gaseous GaMe, name: methylgallium / PBE0-D3(BJ)//ωB97X-D3(BJ) (remark: not checked against measurements) / adiabatic ionization potential 7.72 eV
aqueous cleavage of the Si-O bond of SiH2(SiH3)-OH (a cluster model of silicon) by HF with H3O⁺, explicit solvation by 3 extra waters, 1 molar etchant in preassociated form, associative channel / LC-ωPBE-D3(BJ)/SMD//B3LYP-D4 (remark: this method missed its lab check) / Δ‡G at 25 °C (greatest increase from the reactants or any preceding local minimum) 45.9 kJ/mol / log10 of the per-bond transition state theory rate in s⁻¹ at 25 °C with 1 M preformed etchant complex 4.8
SiH₃(NiPr₂) on 4H-SiC(0001) terminated by one H atom per surface Si atom, molecular adsorption, coverage 1.02 nm⁻² / rev-vdW-DF2//r2SCAN+rVV10 (remark: not checked against measurements) / electronic adsorption energy ΔE_ads, exothermic negative -0.41 eV
ruthenium metal in P6₃/mmc, Ru vacancy at the prismatic ⟨a⟩ edge dislocation, Burgers vector b = 1/3⟨11-20⟩, dislocation line ∥ [0001], glide plane (1-100), defect spacing along the line 8.5 Å / PBEsol (remark: the same calculation in r2SCAN missed its lab check in other metals) / dislocation binding energy Eb (Eb > 0 means attraction) 2.09 eV
Mg-doped polar orthorhombic HfO₂ (Pca2₁) with Mg on 3.12% of cation sites and charge-compensating vacancies on 1.56% of O sites, epitaxially strained to the (111) plane of the polar phase at 0% biaxial strain, in its own lowest-energy orientation, single Hf₃₁MgO₆₃ SQS / r2SCAN+rVV10 / mean net Bader charge of Mg 1.77 e / mean net Bader charge of Hf 2.73 e / mean net Bader charge of O -1.37 e
isolated Hg⁰–Hg⁰ atom pair, pair potential normalized to the Coulomb repulsion of the bare nuclei, lowest electronic state obtained / scalar-relativistic r2SCAN (remark: not checked against measurements) / screening function at r = 2.8 Å 1.75e-06 / screening function at r = 3 Å -1.51e-06
Rh in Fm-3m, in shear on (111) along [11-2], other stresses relaxed / PBEsol (remark: the same calculation in r2SCAN missed its lab check) / theoretical strength in shear τth (first local maximum of the Cauchy stress) 13.9 GPa
AlF₃ adsorbed on the Mo(110) surface / RPBE//rev-vdW-DF2 (remark: the same calculation in rev-vdW-DF2 missed its lab check on binding energies) / harmonic-oscillator adsorption free energy at 10 Pa, 200 °C -0.06 eV / harmonic-oscillator adsorption free energy at 10 Pa, 300 °C 0.18 eV / harmonic-oscillator adsorption free energy at 10 Pa, 400 °C 0.42 eV